Computed values

Compound & System & Functional & Remark & Result \\
\hline
Rh/Rh via interface, fcc (111) on both sides, with 12.4 F atoms/nm² at the interface & listed from the bottom up, close-packed rows parallel, the two leads twinned & DFT-PBEsol & the same calculation in r2SCAN missed its lab check; an idealized interface & separation energy per unit area at the weakest plane 1.41 J m⁻² \\
the gas-phase dissociative ionization e⁻ + CoCl2(OMe2) → CoCl2⁺ + Me2O + 2 e⁻ & - & B2GP-PLYP-D3(BJ)//ωB97X-D3(BJ) & not checked against measurements & thermochemical threshold at 0 K 11.56 eV \\